First-principles data

Bi2AgNaCl8, 2D sheet | HSE06@PBE | electron affinity 4.3 eV
TiSiC2 (space group #160), (11-20) surface plane, 6.3 Å film | LDA | electron affinity 3.5 eV
ordered Cd0.5Zn0.5O (space group #156), (11-20) surface plane, 6.9 Å film | PBEsol | electron affinity 5.0 eV
CsRbH2 (space group R-3m), (11-20) surface, 10.7 Å film | PBEsol | electron affinity 1.1 eV
AlInAsSb (space group #156), (11-20) surface plane, 8.5 Å film | PBEsol | electron affinity 4.0 eV
Sn3MgO4 (space group #25), 2D sheet, 2 layers | HSE06 (remark: doubtful) | electron affinity 3.5 eV
Hg2ZnS2Se (space group P3m1), (11-20) surface, 4.2 Å film | HSE06 | electron affinity 3.9 eV
In2CS (space group #160), (11-20) surface plane, 5.7 Å film | PBE | electron affinity 4.3 eV
ordered HgSe0.5Te0.5 (space group #160), (11-20) surface plane, 11.2 Å film | HSEsol | electron affinity 4.6 eV
Ag3LiCl4 (space group #12), (100) surface plane, 6.4 Å film | MS2 | electron affinity 3.7 eV
germanium (Ge), (001) surface plane, 13.0 Å film, hydrogen-capped | HSE06 | electron affinity 3.6 eV
NiAs-type magnesium telluride (space group #194), (10-10) surface plane, 10.9 Å film | HSE06 | electron affinity 4.0 eV
argutite (germania), (001) surface plane, 8.7 Å film | PBE+D3(BJ) | electron affinity 6.6 eV
rutile-type silica, (101) surface plane, 9.0 Å film | rVV10 | electron affinity 3.5 eV; vs measured: SiO2 (phase not stated): electron affinity 0.9 eV
indium nitride (InN), (11-20) surface plane, 3.6 Å film | PBE | electron affinity 4.4 eV; vs measured: InN (P63mc): electron affinity 5.8 eV (approximate value)
GaIn2Se3 (space group #1), 2D sheet, 1 layer | LDA | electron affinity 4.5 eV
ZnCdNBr (space group #160), (11-20) surface plane, 6.9 Å film | SCAN | electron affinity 4.7 eV
ordered As2S1.5Se1.5, 2D sheet | RPBE+D3 (remark: doubtful) | electron affinity 4.2 eV
SnGeH, 2D sheet | LDA | electron affinity 4.2 eV
MoSeTe (space group #6), 2D sheet, 1 layer | PBE+D3(BJ) (remark: doubtful) | electron affinity 4.7 eV
lithium fluoride (LiF), (001) surface plane, 5.9 Å film | LDA | electron affinity 0.9 eV; vs measured: LiF (Fm-3m): electron affinity 1 eV (nanostructure, 15 nm nanocrystalline film on Si(001), not epitaxial, (e)
MgSiO3 (space group C2/m), (100) surface, 18.8 Å film | PBE | electron affinity 3.3 eV
alpha-tin monoxide, 2D sheet, 3 layers | vdW-DF-cx | electron affinity 3.9 eV; vs measured: SnO (P4/nmm): electron affinity 3.8 eV (printed film about 4 nm thick, UPS)
ordered PbSe0.8Te0.2 (space group #12), (100) surface plane, 12.6 Å film | PBEsol | electron affinity 4.0 eV
InAgI4 (space group #10), 2D sheet, 1 layer | r2SCAN+rVV10 | electron affinity 4.8 eV
AlBN2, 2D sheet | HSE06 | electron affinity 1.6 eV
IGZO (InGaZnO4) (space group #160), (11-20) surface plane, 6.6 Å film | PBEsol | electron affinity 4.7 eV
In3AsSb2 (space group #156), (11-20) surface plane, 9.0 Å film | PBE | electron affinity 3.7 eV
Ge2SSe, sheet | r2SCAN | electron affinity 3.2 eV
h-tungsten(VI) oxide (space group #191), (11-20) surface plane, 12.4 Å film | PBE | electron affinity 6.0 eV; vs measured: WO3 (P21/c): electron affinity 6.4 eV
Na2Se, (110) film, about 10 Å thick, with Li for the outermost Na | PBE | electron affinity 3.0 eV
Li2NaRbO2 (space group #31), (100) surface plane, 3.4 Å film | PBEsol | electron affinity 1.3 eV